Simulation summary

1. chalcopyrite MgSiN2, neutral vacancy on the nitrogen sublattice, 32-atom cell, μi = μi(pure element): GGA-PBE (remark: doubtful: it includes the strain energy of another functional's geometry) formation enthalpy 5.42 eV
2. SnSi3 [Fmm2], (010) surface, 19.2 Å film, hydrogen-capped: RPBE IP 4.18 eV
3. zinc-blende InP (110) surface, 8.4 Å slab: LDA IP 5.27 eV; vs observed: ionisation energy 5.68 eV (single crystal, (110) face, photoelectric threshold)
4. orthorhombic CsPbBr3 (010) surface, 9.1 Å slab: GGA-PBEsol IP 5.91 eV; vs observed: CsPbBr3 (Pnma): ionisation energy 5.91 eV (film, UPS)
5. WRuO4 [Cmmm], nitrogen replacing oxygen (next to 2 Ru and 1 W), biaxial ε∥ = -2% on (010) ≡ {110}_tet, doping level 1/16: GGA-PBEsol (remark: doubtful: it includes the strain energy of another functional's geometry) substitutional energy 2.08 eV
6. ε-CoSi (001) surface, 11.1 Å slab: optB86b-vdW calculated energy band gap 0.00 eV
7. Nb2Cr2CN (110) surface [P4mm], 6.4 Å slab: LDA (remark: doubtful) work function 4.35 eV
8. Ga2S2Te [I41md], neutral copper interstitial defect, 30-atom cell, μi = μi(pure element): GGA-PBE (remark: doubtful: it includes the strain energy of another functional's geometry) formation enthalpy 1.74 eV
9. L12 Ni3Fe (111) surface [Pm-3m], 8.1 Å slab: r²SCAN work function 5.10 eV
10. A15 Nb3Ga, neutral vacancy on the niobium sublattice, 32-atom cell, Nb-rich growth conditions: MACE-MPA-0 (machine-learned potential) formation enthalpy 2.06 eV
11. BiSbSe2Te [R3m]: r2SCAN+D3(BJ) harmonic average of the effective mass of holes over crystal directions 0.305 m_e
12. BiSb3Se4Te2 [Pm], freestanding sheet, 2 ML: r2SCAN+D3(BJ) average nearest-neighbor distance ⟨dNN⟩ 2.816 Å, thickness d from the bottommost to the topmost atom 17.19 Å, average interlayer distance d 9.949 Å